Computed values

Crystal  Case  Method  Remark  Result
bimolecular gas-phase exchange TaH$_2$Br$_3$ + BH$_3$ → TaH$_3$Br$_2$ + BH$_2$Br  -  ωB97X-D3(BJ)  -  length of the reacting Ta–Br bond in the first reactant 2.41 Å; Mayer bond order (MBO) of the reactive Ta–Br bond in the first reactant 1.18; atomic charge of Ta in the first reactant from Hirshfeld population analysis 0.48 e; length of the boron–hydrogen bond that reacts in the second reactant 1.20 Å; Mayer bond order (MBO) of the reactive B–H bond in the second reactant 0.98; Hirshfeld partial charge on the B atom of the second reactant 0.18 e
the aqueous equilibrium [La(C6H4O2)(H2O)6]⁺ ⇌ [La(C6H4O2)(OH)(H2O)4] + H2O + H⁺  ligand, in any protonation state: catecholate  ωB97M-V/SMD//B3LYP-D4 with 12 explicit outer waters  this method missed its lab check; the method's mean absolute error on like measurements is 1.6 log units  acidity constant pK_a at 25 °C 12.3; standard reaction free energy ΔG° at 25 °C 70.5 kJ/mol
the aqueous oxidation of the Si-As bond of SiH2(OH)-AsH2 (a cluster model of arsenic-doped silicon) by H2O2 with HCl  3 further explicit waters, etchant at 1 mol/L, its parts already together, multistep oxidation  PBE0-D3(BJ)/SMD//B3LYP-D4  this method missed its lab check  free energy of the pre-reaction complex with respect to the isolated reactants at 25 °C 12.2 kJ/mol; free energy of intermediate 1 (adduct) at 25 °C with respect to the separated reactants 44.3 kJ/mol; G(TS2) − G(separated reactants) for H transfer at 25 °C 44.0 kJ/mol; second-intermediate free energy referenced to the free reactants (adduct, 25 °C) 43.1 kJ/mol; G$_{rel}$(TS3) referenced to separated reactants, As-O bond making, Si-As and O-O bond breaking plus H transfer, 25 °C 76.8 kJ/mol; Gibbs energy ΔG of the post-reactive complex relative to the reactants at infinite separation (25 °C) -365.9 kJ/mol
reaction NiCp(NO)* → Ni(NO)* + (Cp)* on Si-terminated NiSi2(111) precovered with 5.2 I per nm²  lateral cell area: 1.15 nm²  harmonic transition-state theory on rev-vdW-DF2  this method missed its lab check on clean surfaces' barriers; may be too fast, as any rise to the separated fragments isn't counted  log10 of the reactive sticking coefficient at 300 °C, neglecting site blocking by the layer -5.5